Computed values

With r2SCAN+rVV10, we obtain for the reaction SiH3CH3(g) → SiH2CH3* + H* (dissociative adsorption) at two bonded surface atoms (bare Ge and bare Ge) on otherwise H-covered Si(110) (1.25 nm² cell) a length of the new Si-Ge bond in the product of 2.39 Å and a length of the new H-Ge bond in the product of 1.54 Å. With r2SCAN+rVV10, we obtain for the reaction Si2H6(g) → Si2H5* + H* (dissociative adsorption) at the two atoms of one dimer (bare Ge and bare Ge) on biaxially strained (+1.5%) clean Ge(001)-(2×1) (A = 2.64 nm² per surface cell) a length of the new Si-Ge bond in the product of 2.38 Å and a length of the new H-Ge bond in the product of 1.54 Å.